Calculated properties

Q: What does DFT-r2SCAN give for orthorhombic RbOH·H$_{2}$O (space group Cmc2$_{1}$, orthorhombic)?
A: The hole effective mass along [100] is 7.2 m₀, the hole mass along the b-axis is 14 m₀ and the hole effective mass along the c axis is 14 m₀.

Task: estimate the DFT-r2SCAN result for orthorhombic LaMg$_{2}$VN$_{4}$ (space group Pmn2$_{1}$, orthorhombic).
Answer: hole effective mass along [100] 0.92 m₀, hole mass along the b-axis 3.4 m₀ and hole effective mass along the c axis 6.5 m₀

Q: What does r2SCAN+rVV10 give for tetragonal Cs$_{2}$CdPdCl$_{6}$ (space group I4/mmm, tetragonal)?
A: The hole effective mass in the ab plane is 1.8 m₀ and the hole effective mass along the c axis is 0.85 m₀.

Q: What does r2SCAN+U give for trigonal LiScVCl$_{6}$ (space group P$\bar{3}$1c, trigonal)?
A: The hole effective mass in the ab plane is 18 m₀ and the hole effective mass along the c axis is 12 m₀.